DFT results

When the H_i–C_O complex in bixbyite indium sesquioxide (charge 0, spin 1/2, about C1 symmetry, nucleus: In with 5 O at 2.15 to 2.26 Å, 1 C at 2.16 Å and 1 H at 2.41 Å, 2.16 Å from the atom with the most spin) is calculated with r²SCAN on HSE06 geometries (remark: this charge is never the stable one; the isotropic part lacks core polarization), the isotropic hyperfine coupling constant a_iso for ¹¹⁵In is -91.7 MHz and the b(¹¹⁵In) (A∥ = a + 2b) is 12.2 MHz.